{"compound": "indium zinc oxide (amorphous, 1 In per 3 Zn)", "system": "hydroxyl's O at interstitial H (charge -1; with two electrons trapped on metals)", "method": "r2SCAN ΔSCF", "remark": "a learned potential made the glass; most sites may ionize in a larger cell; some sites include a lasting rearrangement of the glass; most sites are probably less stable than at charge +1", "1σ spread of the O 1s core-level binding-energy shift over 16 sites [eV]": 0.48}
{"compound": "bare Ru(0001)", "system": "C atom (bonded to H, 2 C and Hf, and to Ru of the surface; one of 5 alike) of intact adsorbed HfCp2Me2, coverage 0.99 per nm²", "method": "PBEsol ΔSCF on r2SCAN+rVV10 geometries", "remark": "not checked against measurements; at best metastable, as a reacted form is lower", "core-level C 1s binding-energy shift (relative to C bonded to H, 2 C and Hf in gaseous HfCp2Me2, after adding the adsorbate-free surface's work function) [eV]": -0.14}
{"compound": "tetragonal (P42/nmc) HfO2", "system": "clamped to the polar phase's (101) plane at +1% biaxial strain, in its own lowest orientation", "method": "r2SCAN+rVV10", "calculated density [g cm⁻³]": 10.539, "effective IR-active phonon frequency [cm^-1]": 144}
{"compound": "substrate-free film of 6 cation layers cut parallel to (10-10) from a wurtzite-type AlN crystal (P63mc)", "system": "(2×1) cell, 2 HCl(ads)/31 Å² on each side", "method": "r2SCAN+rVV10", "remark": "not checked against measurements", "average Bader charge per cation in cation layer 1 from each surface, both sides averaged [e]": 2.42, "average Bader charge per cation in cation layer 2 from each surface, both sides averaged [e]": 2.42, "average Bader charge per cation in cation layer 3 from each surface, both sides averaged [e]": 2.42}